Calculated properties

compound; space group; system; theory; remark; result
LaLuTa₂O₈; P2; substitutional Hf on the Ta site (Hf_Ta) (site 2 of 2), 1 out of 4; MS0; -; "net spin moment of the cell 1 μB; largest spin moment on one atom 0.369 μB"
Fe; Fm-3m; substitutional vanadium dopant, 1 out of 27; r²SCAN; doubtful: the cells may be in different spin or electronic states, so their differences needn't come from the stated change; net spin moment of the cell 66.49 μB
ZnAl₂O₄ spinel; Fd-3m; substitutional Cr on the Al site (Cr_Al), 1 out of 8; r²SCAN; -; "net spin moment of the cell 3 μB; largest spin moment on one atom 2.577 μB"
FeGe₂; I4/mcm; substitutional Zr on the Fe site (Zr_Fe), 1 out of 8; HSE; doubtful; net spin moment of the cell 14.03 μB
wolframite-type InVO₄; P2/c; substitutional Te on the vanadium site (Te_V), 1 out of 4; GGA-PBEsol; -; "net spin moment of the cell 1 μB; largest spin moment on one atom 0.285 μB"
MgCdZn₆O₈; P3m1; neutral vacancy on the Zn sublattice (V_Zn) (site 2 of 2), 32-site supercell; WC; -; "net spin moment of the cell 1.952 μB; largest spin moment on one atom 0.449 μB"
Sr₂GeO₄; Ama2; substitutional La on the Sr site (La_Sr) (15-fold site), 1 out of 8; TASK; -; "net spin moment of the cell 1 μB; largest spin moment on one atom 0.242 μB"
ZrGeO₄; C2/c; substitutional Ta on the Zr site (Ta_Zr), 1 out of 4; GGA-PBEsol; doubtful: it relaxed to a cell whose proportions differ from the given one's by over 8%; "net spin moment of the cell 0.988 μB; largest spin moment on one atom 0.611 μB"
RhGaSe₃; -; substitutional Zn on the Ga site (Zn_Ga) in a sheet, 1 out of 4; r²SCAN; doubtful: the moment doesn't fit the electron count, so bands are partly filled on this k-mesh; "net spin moment of the cell 0.777 μB; largest spin moment on one atom 0.096 μB"
Sn₃S₄Se₂; P3m1; substitutional Sb on the Se site (Sb_Se) (site 1 of 2), 1 out of 14; HLE16; -; "net spin moment of the cell 1.007 μB; largest spin moment on one atom 0.287 μB"
VAl₂Cl₈; C2/c; neutral He interstitial (Heᵢ), 44-site supercell; r2SCAN+D3(BJ); -; "net spin moment of the cell 12 μB; largest spin moment on one atom 2.604 μB"
Na₃Bi; P-3c1; substitutional Ge on the Bi site (Ge_Bi), 1 out of 6; r²SCAN; -; net spin moment of the cell 1 μB
SnSe; -; substitutional Sb on the Sn site (Sb_Sn) in a sheet, 1 out of 18; GGA-PBEsol; doubtful; "net spin moment of the cell 1 μB; largest spin moment on one atom 0.149 μB"
CuInW₂O₈; P2; neutral W self-interstitial (Wᵢ), 24-site supercell; r2SCAN+rVV10; -; net spin moment of the cell 2 μB
β-Ge₃N₄; -; substitutional Mg on the Ge site (Mg_Ge), 1 out of 12; r²SCAN; -; "net spin moment of the cell 2 μB; largest spin moment on one atom 0.558 μB"
α-B; -; substitutional Fe dopant (Fe_B) (6-fold site), 1 out of 48; rSCAN; -; "net spin moment of the cell 1 μB; largest spin moment on one atom 0.769 μB"